First-principles data

Compound, Symmetry, System, Theory, Remark, Result
Ti4AlGeN2, "P-6m2, no. 187", -, SOGGA11, -, "near-Fermi-level density of states (DOS, window half-width ≈ 0.2 eV) 0.506 states/eV per atom"
In6NP4As, "R3, no. 146", -, HSE06, -, heat of formation -0.21 eV/atom
GeSi3O8, P2/m, -, PBEsol, without LO-TO splitting, maximum zone-center phonon frequency (no LO-TO splitting) 944 cm-1
GeSi2, "P-3m1, no. 164", "biaxial ε∥ = +3%, (0001) plane", WC, -, V/N 22.0 Å^3/atom
Tl4Bi, "P-3m1, no. 164", -, r2SCAN, without LO-TO splitting, maximum zone-center phonon frequency (no LO-TO splitting) 75 cm-1
PtTe3, "P4/mmm, no. 123", -, r2SCAN, doubtful, ⟨vF⟩ 9.841 10⁵ m/s
YSc3In2N6, "P3m1, no. 156", "biaxial ε∥ = +4.5%, (10-10) plane", HISS, -, V/N 12.9 Å^3/atom
InAl3P3As, "P3m1, no. 156", -, PBEsol, -, heat of formation -0.43 eV/atom
CaSn2Sb, "P4/mmm, no. 123", -, HSE06, without LO-TO splitting, maximum zone-center phonon frequency (no LO-TO splitting) 184 cm-1
MgCd2Zn4O7, "Cm, no. 8", "biaxial ε∥ = +1%, (001) plane", r2SCAN, -, V/N 10.8 Å^3/atom
B3N2P, I-4m2, -, r2SCAN, -, "lowest optical phonon frequency at Γ (imaginary shown as negative) 367.9 cm-1; κl,avg (300 K) 174.6 W m⁻¹ K⁻¹; lattice thermal conductivity κ⊥ (normal to c) at room temperature 197.1 W m⁻¹ K⁻¹; mean κ_lat of the monoisotopic crystal at room temperature 192.4 W m⁻¹ K⁻¹"
PbCdZn6Se8, P-42m, -, PET-OMat-S (machine-learned potential), without LO-TO splitting, maximum zone-center phonon frequency (no LO-TO splitting) 208 cm-1
Mg2BeHgZn2Te6, "C2, no. 5", -, SCAN+rVV10, -, CBM effective mass 0.15 m_e
Pb2CdSnTe4, "R-3m, no. 166", -, MACE-MPA-0 (machine-learned potential), without LO-TO splitting, maximum zone-center phonon frequency (no LO-TO splitting) 134 cm-1
double perovskite NaLa2TaO6, -, +3% uniaxial strain parallel to [100], r2SCAN, without LO-TO splitting, maximum zone-center phonon frequency (no LO-TO splitting) 733 cm-1
CdGe3C2, "P3m1, no. 156", at p = 5 GPa, HSE06, -, V/N 15.9 Å^3/atom